Computed values

When a Cl substitutional on Ni in NiAl (Pm-3m) (CsCl type structure, 108-site supercell) is calculated with r2SCAN, the partial charge on chlorine from Bader analysis is -1.18 e, the minimum Cl-Al distance is 2.59 angstrom, the distance of the chlorine atom from its nominal lattice position is 0.00 angstrom, the nearest-neighbour coordination of chlorine is 8, the relaxation volume is 10.5 Å^3 and the hydrostatic component of the elastic dipole, Tr(P)/3 is 11.6 eV. We ran r2SCAN on interstitial Br diffusion in TiAl3 (I4/mmm) (at rest Br takes a site of Al and pushes that atom out, at the highest saddle for diffusion within the (001) plane, Br next to 3 Al and 2 Ti, host Al displaced off the lattice sites) and found that its minimum Br-Al distance is 2.20 angstrom, its minimum Br-Ti distance is 2.32 angstrom and its off-centre distance of bromine from the closest ideal aluminum site (vacated) is 1.24 angstrom.